We ran r²SCAN on Ti2Co3Zn [P-3m1] (on the lattice of Mn2Co3Zn) and found that its mean density of states in a window of roughly ±0.4 eV centred on E_F is 0.742 states/eV per atom.
When Bi10La6NbTi [P-31m] (-0.5% biaxial strain parallel to (0001)) is calculated with PBEsol, the mean density of states in a window of roughly ±0.4 eV centred on E_F is 0.571 states/eV per atom and the mean in-plane stress (negative in compression) is -0.529 GPa.